Calculated properties

Compound & Symmetry & System & Theory & Remark & Result \\
\hline
AlNaCs₂H₆ & Fm-3m, no. 225 & - & PET-OMat-S (machine-learned potential) & - & volume 16.1 A^3/atom \\
Ga₃AlO₆ & Cm, no. 8 & neutral Ga vacancy defect (site 3 of 3), 30-atom cell, chemical potentials of the pure elements & SevenNet-0 (machine-learned potential) & - & formation energy E_f 9.14 eV \\
PbSn3O4 & - & Cu substituting for Pb in a sheet, 1 in 4 & revPBE+D3 & doubtful & E_vac − E_VBM 4.22 eV \\
BaH2 & Pnma & (100) surface, 6.6 Å film & r2SCAN meta-GGA & - & electron affinity 1.83 eV \\
Hf₃Se₂S₃Te & - & nanosheet & PET-OMat-S (machine-learned potential) & doubtful: the cell and its end members may not have kept one structure & mixing energy relative to isostructural Hf₃Se₅Te and Hf₃S₅Te sheets -0.614 meV per atom \\
AlScLuN₃ & Imm2, no. 44 & - & DFT-LDA & - & volume 10.8 A^3/atom \\
Si₄GeC₃ & P-43m, no. 215 & - & GGA-PBE & doubtful: it includes the strain energy of another functional's geometry & SiGe–SiC mixing energy (F-43m endmembers as reference) 404.3 meV per atom \\
FeTi2O4 & Fd-3m & - & GGA-PBEsol & - & E_f -2.44 eV atom⁻¹ \\
Ti₅ZrN₆ & P-3m1, no. 164 & neutral Ti vacancy defect (site 1 of 3), 48-atom cell, chemical potentials of the pure elements & DFT-LDA & doubtful: it includes the strain energy of another functional's geometry & formation energy E_f 4.53 eV \\
InS (indium(II) sulfide) & P6₃/mmc, no. 194 & nanosheet, thickness of 4 layers & PBE+D3(BJ) & - & cleaving energy 0.30 J m⁻² \\
Cd₃S₂Se & P3m1, no. 156 & (11-20) surface plane, 6.4 Å thick film & HSE06@PBE & - & theoretical smallest direct gap 2.458 eV \\
Zr₂CN & P4/mmm, no. 123 & (110) surface plane, 11.6 Å thick film & GGA-PBE & - & workfunction 2.89 eV \\